Computed values

r²SCAN+rVV10 gives Si(nPr)(OMe)3 adsorbed on amorphous HfO2 with 6.7 OH per nm² (coverage 0.42 per nm², intact) (remark: one small patch, and a learned potential made the glass) a minimum O-Hf distance between adsorbate O and surface Hf of 2.39 Å, a maximum change in Si–O bond length upon adsorption of 0.039 Å and a maximum change in C–O bond length upon adsorption of 0.019 Å.